Simulation summary

Compound, System, Method, Remark, Energy relative to the bulk β (C2/m) phase and free H2O at 0 K [meV per cation]
free-standing (-201) nanosheet of β-Ga2O3 (C2/m) containing 6 layers of cations, "indexed on a 12.2 × 3.0 × 5.8 Å cell, 2×1 cell, with 2 H2O taken up on each face per 45 Å² cell", one-shot HSE06 on r²SCAN+rVV10 orbitals and geometries, not checked against measurements, -11.9